Computed values

Formula; Symmetry; System; Functional; Remark; Result
Cu2Te2O5Br2; P-4, #81; for T = 300 K; r2SCAN; -; "a-axis κ_ph within one 100 nm crystallite 0.57 W m⁻¹ K⁻¹; intragranular κ_lat along the b axis (grain size 100 nm) 0.57 W m⁻¹ K⁻¹; lattice thermal conductivity along the c axis within a single 100 nm grain 0.92 W m⁻¹ K⁻¹"
Li5NCl2; R-3m; holes; r2SCAN+SOC; -; "S (300 K, doping 1e+18 cm⁻³) 636 uV/K; S (300 K, doping 1e+19 cm⁻³) 437 uV/K; S (300 K, doping 1e+20 cm⁻³) 240 uV/K; S (300 K, doping 1e+21 cm⁻³) 61 uV/K"
Ca2Pd2Ge; Fdd2, #43; hole carriers; r2SCAN+SOC; The undoped crystal's own electrons and holes change the coefficient by 10 μV/K or more up to 10²⁰ per cm³ at 300 K, up to 10²¹ at 600 K and up to 10²¹ at 900 K, and the second set's often at heavier doping and lower temperature too. Those values, of which some even have their sign reversed, hang on the overlap, and on giving electrons and holes the same relaxation time. HSE06 gives these bands no gap; "maximum power factor per unit relaxation time (PF/τ) at 300 K 3.5 ×10¹⁰ W/(m K² s); maximum power factor per unit relaxation time (PF/τ) at 600 K 8.1 ×10¹⁰ W/(m K² s); maximum power factor per unit relaxation time (PF/τ) at 900 K 6.9 ×10¹⁰ W/(m K² s)"
HoNiC2; Amm2, #38; -; r2SCAN; -; "vibrational free energy at 50 K 72 meV/atom; vibrational free energy at 100 K 70 meV/atom; vibrational free energy at 200 K 60 meV/atom; vibrational free energy at 298 K 42 meV/atom; vibrational free energy at 600 K -49 meV/atom; vibrational free energy at 1000 K -224 meV/atom"
La2MgO2Se2; P-4m2; -; r2SCAN; -; low-frequency dielectric constant 16
Ba(OH)I; Pnma; electrons; r2SCAN+SOC; -; "maximum power factor per unit relaxation time (PF/τ) at 300 K 6.0 ×10¹⁰ W/(m K² s); maximum power factor per unit relaxation time (PF/τ) at 600 K 17 ×10¹⁰ W/(m K² s); maximum power factor per unit relaxation time (PF/τ) at 900 K 29 ×10¹⁰ W/(m K² s)"
Ba2SnTe2S2; P2_1/m, #11; for T = 600 K; r2SCAN+rVV10; -; "median mean free path of heat-carrying phonons 7.0 nm; median group velocity of heat-carrying phonons 1.6 km s⁻¹; median phonon scattering time for heat-carrying modes 3.9 ps"
La6MgGe2S14; P3; holes; r2SCAN+SOC; -; "maximum power factor per unit relaxation time (PF/τ) at 300 K 4.3 ×10¹⁰ W/(m K² s); maximum power factor per unit relaxation time (PF/τ) at 600 K 11 ×10¹⁰ W/(m K² s); maximum power factor per unit relaxation time (PF/τ) at 900 K 15 ×10¹⁰ W/(m K² s)"
K2MgCl4; I4/mmm, #139; hole carriers; HSE06+SOC; -; "S (300 K, doping 1e+18 cm⁻³) 681 uV/K; S (300 K, doping 1e+19 cm⁻³) 483 uV/K; S (300 K, doping 1e+20 cm⁻³) 288 uV/K; S (300 K, doping 1e+21 cm⁻³) 125 uV/K"
defect chalcopyrite cadmium gallium telluride; -; n-type carriers; r2SCAN+SOC; -; "maximum power factor per unit relaxation time (PF/τ) at 300 K 13 ×10¹⁰ W/(m K² s); maximum power factor per unit relaxation time (PF/τ) at 600 K 40 ×10¹⁰ W/(m K² s); maximum power factor per unit relaxation time (PF/τ) at 900 K 67 ×10¹⁰ W/(m K² s)"
Sc2(SeO3)2(SeO4); P2_1/c, #14; -; r2SCAN; -; "average on-site force constant of Sc 229 N/m; average on-site force constant of Se 692 N/m; average on-site force constant of O 257 N/m"
beta-NaFeO2-type cadmium germanium nitride; -; -; r2SCAN; -; "RMS displacement per Cartesian direction of N atoms at 0 K 5.1 pm; RMS displacement per Cartesian direction of N atoms at 300 K 7.1 pm; RMS displacement per Cartesian direction of Ge atoms at 0 K 3.3 pm; RMS displacement per Cartesian direction of Ge atoms at 300 K 5.8 pm; RMS displacement per Cartesian direction of Cd atoms at 0 K 3.7 pm; RMS displacement per Cartesian direction of Cd atoms at 300 K 7.9 pm"
WAl12; Im-3; at 300 K; r2SCAN; "metallic, and in good metals electrons carry most of the heat; the lattice part leaves out scattering by electrons, so may be too high"; "Wiedemann–Franz electronic thermal conductivity at 300 K 31 W m⁻¹ K⁻¹; phononic part of the thermal conductivity 5.2 W m⁻¹ K⁻¹; lattice thermal conductivity κ_pure of isotopically pure material 5.2 W m⁻¹ K⁻¹; phonon thermal conductivity for a grain size of 100 nm 3.8 W m⁻¹ K⁻¹; thermal diffusivity due to phonons 2.3 mm²/s; volumetric specific heat at constant volume 2.25 MJ/(m³ K); anharmonic linewidth/frequency (heat-capacity-weighted, %) 1.4"
WRh3; P6_3/mmc, #194; -; r2SCAN; -; "ρ (I ∥ a) at 300 K 23 μΩ-cm; c-axis resistivity at 300 K 19 μΩ-cm"
Na2PtSe2; Cmc2_1, #36; -; r2SCAN; -; "√⟨u²⟩ per Cartesian component for Na at 298 K 0.157 Å; √⟨u²⟩ per Cartesian component for Pt at 298 K 0.097 Å; √⟨u²⟩ per Cartesian component for Se at 298 K 0.108 Å"
K2Cu2ThS4; C2/m; -; r2SCAN+SOC; The undoped crystal's own electrons and holes change the coefficient by 10 μV/K or more up to 10¹⁸ per cm³ at 900 K, and the second set's often at heavier doping and lower temperature too. Those values hang on the gap, and on giving electrons and holes the same relaxation time. r2SCAN usually makes a gap too narrow. HSE06 gives these bands a gap of 1.95 eV; "intrinsic σ/τ at 600 K 4.1e-05 ×10¹⁸ per Ω m s; intrinsic σ/τ at 900 K 0.0040 ×10¹⁸ per Ω m s"
IrSiTe; P2_1/c, #14; hole carriers; r2SCAN+SOC; The undoped crystal's own electrons and holes change the coefficient by 10 μV/K or more up to 10¹⁸ per cm³ at 900 K, and the second set's often at heavier doping and lower temperature too. Those values hang on the gap, and on giving electrons and holes the same relaxation time. r2SCAN usually makes a gap too narrow. HSE06 gives these bands a gap of 1.51 eV; "S (600 K, doping 1e+18 cm⁻³) 666 uV/K; S (600 K, doping 1e+19 cm⁻³) 469 uV/K; S (600 K, doping 1e+20 cm⁻³) 281 uV/K; S (600 K, doping 1e+21 cm⁻³) 122 uV/K"
CuInAl4Se8; C2, #5; -; r2SCAN; -; low-frequency dielectric constant 9
copper sulphate (CuSO4); P2_1/m, #11; -; r2SCAN+rVV10; -; "average on-site force constant of Cu 198 N/m; average on-site force constant of S 1145 N/m; average on-site force constant of O 349 N/m"
ZnIn3AsSe4; P1, #1; hole carriers; HSE06+SOC; -; max. power factor/τ (Seebeck magnitude ≥ 100 μV/K, T = 300 K) 6.9 ×10¹⁰ W/(m K² s)
actinium(III) oxide (Ac2O3); P-3m1, #164; -; r2SCAN; -; "maximum phonon frequency 520 1/cm; highest LO phonon frequency at Γ 520 1/cm; mean vibrational frequency 232 1/cm; Debye temperature Θ_D based on the mean phonon frequency ⟨ω⟩ 444 K; widest gap in the phonon density of states 0 1/cm; ZPVE 43.1 meV/atom"
KSn2(AsO4)3; R-3c, #167; -; r2SCAN; "has imaginary modes; without LO-TO splitting"; highest phonon wavenumber at q = 0 (without LO–TO splitting) 1011 1/cm
SVPO (Ag2VO2(PO4)); C2/m, #12; -; r2SCAN; -; "percentage lattice strain Δa/a at 1% volume dilatation 0.56; Δb/b (%) per 1% ΔV/V 0.11; % change in c per 1% change in cell volume 0.32"
suzukiite (BaVSi2O7); -; -; r2SCAN+U; -; "distance between the nearest silicon and oxygen atoms 1.60 Å; distance between the nearest vanadium and oxygen atoms 1.60 Å; distance between the nearest barium and oxygen atoms 2.75 Å"
Cu2CdSnSe2S2; Fmm2, #42; n-type carriers; HSE06+SOC; -; "S (600 K, doping 1e+18 cm⁻³) -324 uV/K; S (600 K, doping 1e+19 cm⁻³) -149 uV/K; S (600 K, doping 1e+20 cm⁻³) -51 uV/K"
Tl2B2Se7; C2/c, #15; for T = 600 K; r2SCAN+rVV10; -; "frequency below which phonons contribute 50% of κ_L 20 1/cm; frequency below which phonons contribute 90% of κ_L 107 1/cm"
thallium(I) orthophosphate (Tl3PO4); P6_3, #173; -; r2SCAN; -; calculated spin-orbit-corrected direct band-gap energy 3.07 eV
Han purple (BaCuSi2O6); I4/mmm, #139; -; r2SCAN and HSE06; -; "wavenumber ν̃ of the most intense IR line 1093 1/cm; integrated intensity of the strongest infrared absorption band 1898 km/mol; total IR intensity 6704 km/mol; highest polar longitudinal optical phonon frequency 1165 1/cm"
rhenium nitride tetrachloride (ReNCl4); I4, #79; for T = 300 K; r2SCAN+rVV10; -; volumetric specific heat at constant volume 1.58 MJ/(m³ K)
CoPdPt2O6; Cmmm, #65; -; r2SCAN+U; -; "maximum phonon frequency 753 1/cm; highest LO phonon frequency at Γ 730 1/cm; mean vibrational frequency 397 1/cm; Debye temperature Θ_D based on the mean phonon frequency ⟨ω⟩ 762 K; widest gap in the phonon density of states 0 1/cm; ZPVE 73.8 meV/atom"
AcCl3; P63/m; at 300 K; r2SCAN+rVV10; -; "frequency below which phonons contribute 50% of κ_L 38 1/cm; frequency below which phonons contribute 90% of κ_L 86 1/cm"
CaSiF6; Fm-3m; holes; r2SCAN+SOC; The holes are so heavy that they may hop rather than move in bands, which the calculation assumes; "S (600 K, doping 1e+18 cm⁻³) 893 uV/K; S (600 K, doping 1e+19 cm⁻³) 694 uV/K; S (600 K, doping 1e+20 cm⁻³) 496 uV/K; S (600 K, doping 1e+21 cm⁻³) 297 uV/K"